intermetallic Hf₃In₂ [R3̄m], at 2 GPa | LDA | volume: 20.1 Å³/atom